formula, symmetry, case, functional, remark, net reaction energy per atom removed [eV]
LaCl3 (10-10), -, "reaction La* + 3 Cl* + 2 PMe3(g) → La vacancy + LaCl3(PMe3)2(g) at a top La atom (originally bonded to 8 Cl), 1.96 nm² cell", RPBE//r²SCAN+rVV10, not checked against measurements, 0.82
bulk AlF3, R-3c, etch reaction AlF3(s) + 2 H2(g) → AlH2F(g) + 2 HF(g), RPBE//r²SCAN+rVV10, only r2SCAN+rVV10 has a lab check's verdict, 4.90
amorphous HfF4, -, "reaction Hf* + 4 F* + 2 PMe3(g) → Hf vacancy + HfF4(PMe3)2(g) at a top Hf atom (originally bonded to 6 F), 1.39 nm² cell", rev-vdW-DF2//r²SCAN+rVV10, not checked against measurements; one site of one small amorphous model, 0.72
5-coordinated surface site of GaF3 (01-12), -, "reaction Ga* + 3 F* + 2 pyridine(g) → Ga vacancy + GaF3(py)2(g) (py = pyridine) at a top Ga atom (originally bonded to 5 F), 2.01 nm² cell", rev-vdW-DF2//r²SCAN+rVV10, not checked against measurements, 1.28
bulk solid phase of ZrF4, C2/c, etch reaction ZrF4(s) + HCl(g) → ZrF3Cl(g) + HF(g), rev-vdW-DF2//r²SCAN+rVV10, only r2SCAN+rVV10 has a lab check's verdict, 2.12
SnF4 (001), -, "reaction Sn* + 4 F* + 4 Al(CH3)3(g) → Sn vacancy + Sn(CH3)4(g) + 4 AlF(CH3)2(g) at a top Sn atom (originally bonded to 6 F), 1.65 nm² cell", RPBE//r²SCAN+rVV10, r2SCAN+rVV10 missed its lab check on which materials etch, -3.61
LaF3 (0001), -, "reaction La* + 3 F* + N2H4(g) → La vacancy + LaF3(N2H4)(g) at a top La atom (originally bonded to 9 F), 1.33 nm² cell", ωB97M-V//r²SCAN+rVV10, not checked against measurements, 5.40
CuCl2 (001), -, "reaction Cu* + 2 Cl* + 2 C2H6(g) → Cu vacancy + Cu(C2H5)2(g) + 2 HCl(g) at a top Cu atom (originally bonded to 4 Cl), 1.67 nm² cell", HSE06-D3(BJ)//r²SCAN+rVV10, r2SCAN+rVV10 missed its lab check on which materials etch; a lower magnetic state may exist; its electronic state is in doubt, 6.78
fluorinated β-Ga2O3 (010) surface with an F coverage of 11.6 nm⁻², -, "reaction Ga* + 3 F* + HBr(g) → Ga vacancy + GaF2Br(g) + HF(g) at a top Ga atom (originally bonded to 3 F and 2 O), 1.37 nm² cell", rev-vdW-DF2//r²SCAN+rVV10, "r2SCAN+rVV10 missed its lab check on which materials etch; the surface is metastable, as it has a lower form", 3.43
"chlorinated monoclinic HfO2(-111), with 9.2 Cl per nm²", -, "reaction Hf* + 4 Cl* + 2 CH3CN(g) → Hf vacancy + HfCl4(CH3CN)2(g) at a top Hf atom (originally bonded to 4 O and 3 Cl), 1.31 nm² cell", HSE06-D3(BJ)//r²SCAN+rVV10, not checked against measurements; includes the strain of a crowded layer; may include a rearrangement of the surface, 0.55
"F-covered monoclinic HfO2(-111), 18.3 F atoms/nm²", -, "reaction Hf* + 4 F* + 3 HBr(g) → Hf vacancy + HfFBr3(g) + 3 HF(g) at a top Hf atom (originally bonded to already come out onto the surface, 6.3 Å from its site, and has 6 F), in a rebuilt form of the surface, 1.31 nm² cell", HSE06-D3(BJ)//r²SCAN+rVV10, "r2SCAN+rVV10 missed its lab check on which materials etch; the surface has many rebuilt forms, and lower ones may exist; the surface is metastable, as it has a lower form", 2.96
fluorine-terminated bixbyite-type In2O3(111) with a F surface density of 3.4 nm⁻², -, "reaction In* + 3 F* + 3 HNMe2(g) → In vacancy + In(NMe2)3(g) + 3 HF(g) at a top In atom (originally bonded to 3 O and 3 F), 1.78 nm² cell", RPBE//r²SCAN+rVV10, r2SCAN+rVV10 missed its lab check on which materials etch, 6.00